Calculated properties

Compound	System	Functional	Remark	Indium-115 quadrupolar coupling C_Q [MHz]
a-InGaO (In:Ga = 2:1)	In atom (bonded to 7 O; 3.17 Å from the defect) at interstitial H (charge -1; as H on metal; nearest metals Ga at 1.6 Å, In at 2.1 Å, In at 2.6 Å, In at 3.2 Å and In at 3.5 Å)	HSE06 on r2SCAN geometries	such values missed their lab check, which had only other elements; a learned potential made the glass; usually not the lowest form at this charge	-389
amorphous In-Zn oxide (In:Zn = 5:1)	In atom (bonded to 5 O; 3.48 Å from the defect) at an O vacancy (charge 0; the missing O was bonded to 3 In; nearest metals In at 1.7 Å, In at 1.8 Å, In at 2.1 Å, In at 3.5 Å and In at 3.8 Å)	LAK on r2SCAN geometries	such values missed their lab check, which had only other elements; a learned potential made the glass; it may ionize in a larger cell	-420
amorphous In-Zn oxide (In:Zn = 2:1)	In atom (bonded to 5 O at 2.08 to 2.28 Å), defect-free, quenched sample 3	r2SCAN with semicore states	such values missed their lab check, which had only other elements; a learned potential made the glass	339